Simulation summary

When a phosphorus atom occupying a silicon lattice site complexed with a phosphorus atom occupying a carbon lattice site (P_Si–P_C) in 4H-SiC in P6₃mc (4H polytype, charge +1, spin 1/2, on the hexagonal site of C and the quasi-cubic site of Si, about Cs symmetry, nucleus: Si with 4 C at 1.88 to 1.90 Å, 2.78 Å from the atom with the most spin) is calculated with HSE06 (remark: this charge is never the stable one; rough, as it's sensitive to the k-mesh; the isotropic part lacks core polarization), the eigenvalue of A(²⁹Si) closest to zero is -0.08 MHz, the middle principal silicon-29 HFC value by magnitude is -0.19 MHz and the largest-magnitude principal value of the ²⁹Si hyperfine tensor is -4.09 MHz.
We ran HSE06 on an interstitial nickel atom complexed with boron on a lattice site (Niᵢ–B_Si) in diamond cubic Si (charge 0, spin 1/2, about Cs symmetry, nucleus: Si with 4 Si at 2.36 to 2.40 Å and 1 Ni at 2.77 Å, 2.77 Å from the atom with the most spin) (remark: the isotropic part lacks core polarization) and found that its eigenvalue of A(²⁹Si) closest to zero is -23.0 MHz, its middle principal silicon-29 HFC value by magnitude is -23.1 MHz and its largest-magnitude principal value of the ²⁹Si hyperfine tensor is -29.1 MHz.